Calculations on ordered HgS₀.₅Te₀.₅ (I-42d) (lattice fixed to that of Cd₂STe) with DFT (r2SCAN) (remark: without LO-TO splitting) yield an ω_max(Γ) of 255 cm^-1. Calculations on Sc₂Al₃ (P4/m) with rSCAN yield a DOS within ~0.2 eV of EF of 0.568 states/eV per atom. Calculations on Hf₂N₂Se (Immm) with PET-OMat-S (machine-learned potential) yield a G_VRH of 49.51 GPa, a VRH-averaged elastic modulus E of 130.9 GPa, a relative energy E_rel (reference: P-3m1 structure) of 25.36 meV atom⁻¹, a polycrystalline Poisson's ratio ν (Hill average) of 0.322, a vL (polycrystal) of 4.653 km s⁻¹ and a polycrystalline transverse sound velocity of 2.384 km s⁻¹. With MACE-MPA-0 (machine-learned potential), we obtain for TiVW₂ (Cmmm) a ΔEf of -0.03 eV/atom. With r2SCAN+D3(BJ), we obtain for InSbS3 (Cmc21) (-2.4% uniaxial strain along [010]) a theoretical smallest valence-to-conduction band gap at the same k-point of 1.393 eV. Calculations on Li₂Ca₂SbBi (P-6m2) with optB88-vdW (remark: without LO-TO splitting) yield an ω_max(Γ) of 379 cm^-1. Calculations on IrAgCu2 (P4/mmm) (at 5 GPa) with DFT (r2SCAN) yield a DOS within ~0.2 eV of EF of 0.855 states/eV per atom and an average vF of 3.662 10⁵ m/s. With rVV10, we obtain for Sb₄SSeTe₄ (Cm) an atomic volume of 31.5 Å3/atom. Calculations on LaTeO3F (P-1) (-0.5% uniaxial strain along [100]) with hybrid DFT (HSE06) yield a theoretical E_gap of 5.09 eV. Calculations on Ca₃Sn₂PbTe₆ (C2/m) with r2SCAN0 yield an atomic volume of 32.7 Å3/atom. With DFT (r2SCAN), we obtain for Ba2Nb2O7 (C2/m) (+3% uniaxial strain along [010], other dimensions held) a frequency of the lowest Γ-point optical mode (negative values denote imaginary frequencies) of 57.83 cm^-1, an ε∞ (isotropic average) of 3.053 and a static refractive index n(0) averaged over directions of 1.747. With hybrid DFT (HSE06), we obtain for MoAu₂Cu (P4/mmm) (remark: doubtful) an average vF of 6.124 10⁵ m/s. Calculations on MgGa₂Se₂Te₂ (C2) with hybrid DFT (HSE06) yield a theoretical smallest valence-to-conduction band gap at the same k-point of 2.366 eV. With PBEsol+DMFT, we obtain for Re2CoZn (P4mm) (on the lattice of Mn2CoZn) a largest screened d-shell local moment in the paramagnetic phase of 0.547 μ_B, a largest instantaneous d-electron local moment of 1.508 μ_B and a mass enhancement m*/m of 1.675. Calculations on ordered Sr₀.₇₅Ca₀.₂₅S (Cmmm) with r2SCAN+D3(BJ)-ATM yield a ΔEf of -2.55 eV/atom. With r2SCAN+rVV10+SOC, we obtain for NbWMo4 (Cmmm) an atomic volume of 15.9 Å3/atom.